Calculated properties

Sr2CuSn3 (#8) was studied in PBEsol, where its average nearest-neighbor distance at the 4-coordinate Cu site equals 2.654 Å. Within r2SCAN+rVV10, ordered CuGaS1.5Se0.5 (#8) is found to have an average nearest-neighbor distance at the 4-coordinate Cu site of 2.311 Å.